GaSeS (Pmna) / PET-MAD-S 1.6 (machine-learned potential) / G_Hill: 14.83 GPa / Young's modulus E in the Hill approximation: 38.12 GPa / Poisson's ratio νH in the Hill approximation: 0.285 / speed of sound (longitudinal, polycrystalline): 3.452 km/s / S-wave velocity of the polycrystalline material: 1.891 km/s / elastic Debye temperature θD: 217.2 K
Ag₂HgSiSeTe₃ (P1) / DFT (PBEsol) / enthalpy of formation: -0.04 eV/atom
Zn4SiGeO8 (C2/m) / SevenNet-l3i5+D3(BJ) (machine-learned potential) / bulk elastic modulus: 177 GPa
LaTlSeTe (P-6m2) / DFT-LDA (remark: doubtful: it includes the strain energy of another functional's geometry) / enthalpy of formation: -1.17 eV/atom
Zr₄AsSe₅ (C2/m) / r2SCAN meta-GGA / cell length a: 16.58 Å / b-axis lattice constant: 3.816 Å / length of lattice vector c: 7.690 Å / theoretical density: 5.822 g/cm3 / mean NN distance: 2.683 Å / conventional-cell β: 101.9 deg
Pb3SrTa2O9 (P-3m1) / SevenNet-l3i5 (machine-learned potential) / enthalpy of formation: -2.17 eV/atom
ordered K₀.₂₅Na₀.₇₅I (Cmmm) / SevenNet-0 (machine-learned potential) (remark: without LO-TO splitting) / top zone-centre optical mode: 139 cm⁻¹
SnHfS₂Se₂, sheet / r2SCAN meta-GGA / IP: 6.26 eV
Y₂AgCd (P4/mmm), (001) in-plane biaxial strain of +3.6% / r2SCAN meta-GGA / V/N: 25.8 Å^3/atom
Ge2SnS2Te (P3m1) / LC-ωPBE / calculated minimum direct energy gap: 3.895 eV
La₂Sc₄As₂S (Cm), (001) in-plane biaxial strain of -1.6% / r2SCAN meta-GGA / cell length a: 12.23 Å / b-axis lattice constant: 3.807 Å / length of lattice vector c: 9.204 Å / theoretical density: 4.964 g/cm3 / mean NN distance: 2.710 Å / minimum distance from Sc to its nearest neighbors: 2.542 Å
Pb₅SnZnSe₇ (R3m), -1% strain applied along the [0001] axis / PET-OMAD-S (machine-learned potential) / V/N: 26.4 Å^3/atom
CsBrF₂ (P6₃/mmc) / BLYP / enthalpy of formation: -2.03 eV/atom
MnGeO₂ (Cmc2₁), (010) in-plane biaxial strain of -1% / rev-vdW-DF2 / calculated band gap: 0.48 eV
Eu2Zn7Al (P-4m2), +1% uniaxial strain along [110] / MACE-MPA-0 (machine-learned potential) / E(ε) − E(0): 0.310 meV per atom / axial stress under uniaxial loading (tensile positive): 0.493 GPa
Ba₃Sc₄O₉ (R3̄) / DFT (PBEsol) / electron band mass: 0.84 m₀